Simulation summary

According to r2SCAN+rVV10, SiH₃(NiPr₂) on Ir(111) precovered with 0.25 ML O in fcc sites, (2×2) cell (coverage 0.98 per nm², reacted: split into SiC6H14N (on Ir and O), 2 × H (on Ir) and OH (with O from the surface, unbound), 3 Si-H bonds opened) (remark: not checked against measurements; other products may be lower) has a reactive adsorption energy from the gas (negative if exothermic) of -5.06 eV.
According to optB88-vdW//rev-vdW-DF2, CH₃C(O)₂CHC(CH₃)O* → acac* + O* on the Ni(111) surface (acac: acetylacetonate) (remark: not checked against measurements) has a ΔE_rxn (species adsorbed separately) of -1.03 eV.
At the BEEF-vdW on rescaled rev-vdW-DF2 geometries level, substitutional B at the Nb site 1.2 Å below the Si-terminated NbSi₂(101̄2) surface (B relaxes off the site) (remark: the same calculation in rev-vdW-DF2 missed its lab check on pure metals; metastable, as the impurity lies lower away from the site; reference state: metastable, as the impurity lies lower away from the site) shows a ΔE_seg (this site minus the equivalent site at 4.1 Å depth) of -1.65 eV.
At the PBE0-D3(BJ) on r2SCAN+rVV10 geometries level, one H2O molecule in a-Si:H supercell of composition H₁₂Si₁₀₈ (hydrogen atomic fraction 10%) (at one cell's lowest site, centred 2.31 Å from the nearest atom of the undisturbed glass, closest contact H to H 1.94 Å) (remark: not checked against measurements; a learned potential made the glass; for the intact gas, which may also react with the glass) shows a solution energy E_sol (gas-phase reference, negative = bound) of -0.27 eV.
According to r2SCAN ΔSCF, a Ga atom (neighbours O at 1.83, 1.85, 1.88 and 2.03 Å; nearest metal Ga at 3.01 Å; 2.77 Å from the defect) at an O vacancy (charge +2; the missing O was bonded to 3 Ga and 1 Zn; nearest metals Ga at 2.1 Å, Ga at 2.3 Å, Ga at 2.8 Å, Zn at 2.9 Å and Ga at 3.1 Å) in Ga-Zn-O in the amorphous phase (Ga:Zn at. ratio 5:1) (remark: not checked against measurements; a learned potential made the glass; includes a lasting rearrangement of the glass; without the cell's charged background, about 0.2 eV higher per unit of positive charge) has a Ga 2p XPS binding energy shift vs. the mean over Ga atoms in the defect-free film of 0.89 eV.
At the r2SCAN + T-matrix and Boltzmann transport level, a N-for-O substitution in periclase (magnesia) (charge +1, 2 unpaired electrons, no free-carrier scattering, 1e20 defects/cm³) (remark: this method missed its lab check on dopants that give free carriers; leaves out scattering by the defect's spin or reorientation) shows a lattice thermal conductivity at 300 K with defect scattering from the mass difference only of 53.7 W/(m K).
According to ωB97M-V//ωB97X-D3(BJ), the reactant complex of the gas-phase ligand exchange Al(CH3)2Cl + Al(CH3)2Cl → Al(CH3)Cl2 + Al(CH3)3 (singlet) (remark: not checked against measurements) has a H(298 K) − ΣH(free reactants, 298 K) of -128.5 kJ/mol.
According to transition-state theory on optB88-vdW//r2SCAN+rVV10, the reaction HfCl4 → HfCl3* + Cl* at a full inhibitor layer of bis(dimethylamino)dimethylsilane (bound by SiMe2(NMe2)2 → SiC6H17N2* + ½ H2; 1.9 per nm²), less one molecule per cell, on clean ruthenium (0001) surface (1.57 nm² cell, gas at 10 Pa) (remark: not checked against measurements; the product can fall back, so it assumes a further step that takes 1 s; with estimated vibrations) has a log10 of net reaction events per site per second at 150 °C, disregarding competing reactions of -2.0, a log10 of net reaction events per site per second at 250 °C, disregarding competing reactions of -1.5 and a log10 of net reaction events per site per second at 350 °C, disregarding competing reactions of -1.2.
At the PBE0-D3(BJ) level, the gas-phase reaction Ir(MeCp)(chd) → Ir(chd) + MeCp (chd: 1,3-cyclohexadiene) shows a min. d(Ir-C) to the dissociating ligand, reactant structure of 2.173 angstrom, an upper end of the range of Ir–C distances to the leaving ligand in the optimized reactant structure of 2.252 angstrom, a Wiberg-Mayer bond order to the leaving group (total) of 1.39, a q_Bader(LG), reactant (LG = leaving group) of -0.23 e and a D_e to unrelaxed fragments of 576 kJ/mol.
According to ωB97X-D3(BJ), gaseous Pt(CO)2(SMe2)⁻ (doublet, anion of: dicarbonyl(dimethyl sulfide)platinum) has a shortest distance from the central platinum atom to a ligand carbon atom of 1.880 angstrom, a longest Pt–C distance from the central atom to a ligand of 1.887 angstrom, a r(Pt-S) of 2.406 angstrom, a C–Pt–C angle of 141 °, a smallest ∠(C–Pt–S) of 106 ° and a maximum C-Pt-S angle of 113 °.
At the r²SCAN level, the intrinsic SF on (111) in cubic gallium(III) arsenide (space group F4̄3m, cubic) (under 2% compressive biaxial strain in the plane) (remark: not checked against measurements) shows a planar fault energy of 39.2 mJ/m².
According to LC-ωPBE-D3(BJ)/SMD//B3LYP-D4 with no outer waters, the aqueous conversion of [NbOF(OH)4]²⁻ (octahedral, singlet) to [NbO2F(OH)2]²⁻ (trigonal bipyramidal, singlet) (balanced by liquid water) (remark: not checked against measurements) has a standard Gibbs energy change at 25 °C of 2.0 kJ/mol.